Q: What does r2SCAN give for a neutral missing magnesium atom in Ba2Mg3AgGe4 (space group P-4m2, no. 115) (2g site at (0, 0.5, 0.63), under Mg-rich conditions)?
A: The formation energy is 0.87 eV.

Task: estimate the r2SCAN result for a neutral missing strontium atom in SrPd2P4 (space group Fddd, no. 70) (Sr-rich chemical potentials).
Answer: formation energy 3.86 eV

Task: estimate the r2SCAN result for a neutral missing tantalum atom in Ta2AlC MAX phase (space group P6_3/mmc, no. 194) (Ta-rich chemical potentials).
Answer: formation energy 3.22 eV

Task: estimate the r2SCAN result for a neutral missing cobalt atom in TmCoGa5 (space group P4/mmm, no. 123) (Co-rich chemical potentials).
Answer: formation energy 1.55 eV

Task: estimate the r2SCAN+U result for a neutral missing vanadium atom in VO2 (space group Pmma, no. 51) (Wyckoff 2f, x = 0.25, y = 0.5, z = 0.73, vanadium-rich growth conditions).
Answer: formation energy 5.98 eV

Q: What does r2SCAN give for a neutral missing oxygen atom in SnV4O12 (space group C2, no. 5) (O-rich growth conditions, 4c site at fractional coordinates (0.17, 0.68, 0.46))?
A: The formation energy is 2.20 eV.

Task: estimate the r2SCAN result for a neutral missing lanthanum atom in LaNi2In (space group Pmma, no. 51) (La-rich chemical potentials).
Answer: formation energy 3.15 eV

Q: What does r2SCAN give for a neutral Ga vacancy in Ca3Ga3TaSi2O14 (space group P321) (Ga-rich)?
A: The formation energy is 9.69 eV.

Task: estimate the r2SCAN result for a neutral missing copper atom in CaCuF4 (space group I4/mcm, no. 140) (Cu-rich chemical potentials).
Answer: formation energy 5.49 eV

Q: What does r2SCAN give for a neutral W vacancy in WMo3 (space group R-3m) (W-rich)?
A: The formation energy is 3.33 eV.

Q: What does r2SCAN give for a neutral C vacancy in Ni3C (space group R-3c) (C-rich)?
A: The formation energy is 0.12 eV.

Task: estimate the r2SCAN result for a neutral missing tantalum atom in lacunar spinel GaTa4Se8 (Ta-rich chemical potentials) (remark: Another defect let the crystal relax to a form that is 6 meV per atom lower, so the crystal may be unstable, though in a metal so small a gain may come from the sampling of k-points).
Answer: formation energy 1.67 eV

Task: estimate the r2SCAN result for a neutral missing nitrogen atom in Ta3Zn2N (space group P4_132, no. 213) (N-rich chemical potentials).
Answer: formation energy 3.97 eV

Q: What does r2SCAN give for a neutral missing oxygen atom in La2Mn2O3Se2 (space group I4/mmm, no. 139) (Wyckoff position 2a at (0, 0, 0), O-rich limit)?
A: The formation energy is 5.02 eV.

Q: What does r2SCAN give for a neutral missing hafnium atom in Hf3ZrO8 (space group P1, no. 1) (Wyckoff position 1a at (0.53, 0.5, 0.94), Hf-rich limit)?
A: The formation energy is 15.96 eV.

Q: What does r2SCAN give for a neutral missing carbon atom in Ta4C3N (space group Pm-3m, no. 221) (C-rich chemical potentials)?
A: The formation energy is 0.37 eV.

Task: estimate the r2SCAN result for a neutral missing germanium atom in CaZrGeO5 (space group P-1, no. 2) (Ge-rich chemical potentials).
Answer: formation energy 9.39 eV

Q: What does r2SCAN give for a neutral missing oxygen atom in Ba3Y2Cu2PtO10 (space group C2/m, no. 12) (Wyckoff position 8j (0.02, 0.28, 0.72), O-rich limit)?
A: The formation energy is 3.00 eV.

Task: estimate the r2SCAN result for a neutral missing carbon atom in V2GeC (space group P6_3/mmc, no. 194) (C-rich chemical potentials).
Answer: formation energy 2.11 eV

Q: What does r2SCAN give for a neutral missing titanium atom in ZrTi2N4 (space group Cmcm, no. 63) (Ti-rich chemical potentials)?
A: The formation energy is 8.56 eV.

Q: What does r2SCAN+U give for a neutral missing strontium atom in Sr3ZnCoO6 (space group C2/c, no. 15) (lattice site 4e, (x, y, z) = (0, 0.11, 0.25), at the Sr-rich chemical potential)?
A: The formation energy is 8.58 eV.

Task: estimate the r2SCAN result for a neutral missing copper atom in La3CuSnS7 (space group P6_3, no. 173) (Cu-rich chemical potentials).
Answer: formation energy 1.66 eV

Task: estimate the r2SCAN result for a neutral missing oxygen atom in BaBi2Ta2O9 (space group I4/mmm, no. 139) (Wyckoff 4d, x = 0, y = 0.5, z = 0.25, oxygen-rich growth conditions) (remark: Another defect let the crystal relax to a form that is 12 meV per atom lower, so the crystal is unstable at 0 K, and these numbers are for the undistorted form).
Answer: formation energy 4.32 eV

Task: estimate the r2SCAN result for a neutral missing molybdenum atom in Mo2BC (space group Cmcm, no. 63) (Mo-rich growth conditions, 4c site at fractional coordinates (0, 0.32, 0.25)).
Answer: formation energy 2.04 eV

Q: What does r2SCAN give for a neutral Nb vacancy in Nb3WIr4 (space group Pmmm) (site 1a at 0 0 0, Nb-rich)?
A: The formation energy is 2.91 eV.

Q: What does r2SCAN give for a neutral missing oxygen atom in alpha-BaHf(PO4)2 (Wyckoff 4i, x = 0.31, y = 0, z = 0.9, oxygen-rich growth)?
A: The formation energy is 4.66 eV.

Q: What does r2SCAN give for a neutral missing tantalum atom in BaTa4O6 (space group P4/mmm, no. 123) (2h position, fractional coordinates 0.5, 0.5, 0.26, under tantalum-rich conditions)?
A: The formation energy is 1.77 eV.

Task: estimate the r2SCAN+rVV10 result for a neutral missing antimony atom in rock salt YSb (Sb-rich chemical potentials).
Answer: formation energy 3.56 eV

Q: What does r2SCAN+rVV10 give for a neutral missing sulfur atom in Cd2SeS (space group I-42d, no. 122) (S-rich chemical potentials)?
A: The formation energy is 2.95 eV.

Q: What does r2SCAN+rVV10 give for a neutral missing tellurium atom in Ge2TeSe (space group Pm, no. 6) (Te-rich chemical potentials)?
A: The formation energy is 2.07 eV.

Task: estimate the r2SCAN result for a neutral missing iridium atom in Ir6Sn5B2 (space group P-62m, no. 189) (Ir-rich chemical potentials).
Answer: formation energy 1.34 eV

Q: What does r2SCAN+U give for a neutral missing vanadium atom in TaVO4 (space group I4_1md, no. 109) (V-rich chemical potentials)?
A: The formation energy is 5.60 eV.